With r²SCAN, we obtain for VNbO5 (space group Cc) a net magnetic moment μ of 0.00 μB per atom.
With r²SCAN, we obtain for Ir3ZrRhBi3O14 (space group R-3m) a modulus of rigidity (G) of 96 GPa and a modulus of elasticity of 251 GPa.
Calculations on Zn2Fe2Ba2As3P (space group P4mm) (double counting: fixed, kelvin: 600) with PBEsol+DMFT at 600 K with a fixed double counting, paramagnetic yield a charge gap of the paramagnetic DMFT solution of 0.0 eV, a DMFT mass renormalization of 2.10, a Sommerfeld parameter γ per f.u. in dynamical mean-field theory (DMFT) of 20.8 mJ/(mol K²), a largest PM-state long-lived site magnetic moment along one axis calculated with DMFT of 1.00 μ_B and a maximum instantaneous local moment along a single axis (DMFT) of 2.09 μ_B.
Calculations on the (10-13) surface of Ti2Cu3Al (space group P63/mmc) with r²SCAN yield a surface energy γ of 1.98 J/m2.
With r2SCAN+U, we obtain for VP2O6 (space group C2/c) a cell volume per atom of 12.3 Å³/atom.
Calculations on TaScLuLiO6 (space group Pc) with r²SCAN yield a modulus of rigidity (G) of 69 GPa and a modulus of elasticity of 179 GPa.
With r²SCAN, we obtain for ZrPdCoO6 (space group P312) a volumetric mass density of 6.10 g/cm³, a formation energy with respect to competing phases of 86 meV per atom and a cohesive energy of the solid of 5.19 eV/atom.
Calculations on HfZn2O4 (space group Pc) with r²SCAN yield a formation energy per atom of -2.53 eV/atom.